- barium cobalt germanide (BaCo₂Ge₂) (Fddd): HSE06 computed bandgap 0.00 eV
- cesium gold protactinium telluride (CsAuPaTe₃) (Cmcm): HSE06 computed bandgap 1.69 eV
- calcium indium antimonide (Ca₅In₂Sb₆) (Pbam): r²SCAN+rVV10 computed bandgap 0.37 eV [observed: optical gap = 0.64 eV (Ca5Ga2As6 type, optical absorption)]
- Ca₃Sc₂Ge₃O₁₂ (Ia3̄d): HSE06 computed bandgap 5.50 eV
- V-W-Cr compound VW₄Cr (P4/mmm): r2SCAN computed bandgap 0.00 eV
- ordered Cs₀.₅Na₀.₅BeF₃ (C2/c): HSE06 computed bandgap 9.08 eV
- AuS2O6F2 (P-1): HSE06 computed bandgap 2.59 eV
- barium uranium oxide (Ba₃U₄O₁₂) (C2/m): HSE06 computed bandgap 2.32 eV
- C₃H₇CoNO₇ (P2₁2₁2₁): HSE06 computed bandgap 4.80 eV
- Ti-Ta-Au compound Ti₂TaAu (P4/mmm): r2SCAN computed bandgap 0.00 eV
- V12PtAl3 (Pmmm): r2SCAN computed bandgap 0.00 eV
- thallium indium uranium iodide (TlIn₂UI₆) (R3): HSE06 computed bandgap 2.68 eV